| formula | symmetry | case | theory | remark | kinematic threshold energy Eth of incident H ions for any lasting lattice damage [eV] | kinematic threshold energy Eth of incident He ions for any lasting lattice damage [eV] | kinematic threshold energy Eth of incident B ions for any lasting lattice damage [eV] | kinematic threshold energy Eth of incident F ions for any lasting lattice damage [eV] | kinematic threshold energy Eth of incident Ar ions for any lasting lattice damage [eV] | kinematic threshold energy Eth of incident As ions for any lasting lattice damage [eV] |
|---|---|---|---|---|---|---|---|---|---|---|
| elemental silicon | Fd-3m, no. 227 | knocked-on silicon atom, [0.72 1 0.27] recoil in a 144-atom cell at 0 K, 4-fold Si coordination, launched 24° from the vector to a bonded neighbour, initial line of flight passing 1.0 Å from the Si atom 2.1 Å ahead | r²SCAN molecular dynamics | not checked against measurements; may be too low, as the damage wasn't relaxed; from the kinematics of one head-on collision with a free atom | 147 | 45.1 | 24.5 | 20.5 | 20.3 | 24.8 |
| trisilicon tetranitride | - | knocked-on nitrogen atom, β-Si3N4 structure, PKA on a threefold axis, coordinated by 3 Si, 182-atom supercell, T = 0 K, recoil direction [0.03 -0.27 0.24 1], 41° from the direction to a bonded neighbor, impact parameter 0.9 Å with the N atom 2.7 Å ahead | r²SCAN molecular dynamics | not checked against measurements; from the kinematics of one head-on collision with a free atom | 65.5 | 23.7 | 16.7 | 16.8 | 21.3 | 30.9 |